## TaHfC2 (P4/mmm), on the lattice of TaNbC2
revPBE results
near-Fermi-level density of states (DOS, window half-width ≈ 0.2 eV): 0.261 states/eV per atom
Fermi-surface average of vF: 8.163 10⁵ m/s

## Ta3MoO6 (R3)
PBEsol results
near-Fermi-level density of states (DOS, window half-width ≈ 0.2 eV): 0.555 states/eV per atom

## NbWSi4 (Amm2), +0.75% biaxial strain in the (010) plane
PBEsol results
near-Fermi-level density of states (DOS, window half-width ≈ 0.2 eV): 0.603 states/eV per atom

## GeSb2Te4 (R-3m)
LDA results
near-Fermi-level density of states (DOS, window half-width ≈ 0.2 eV): 0.333 states/eV per atom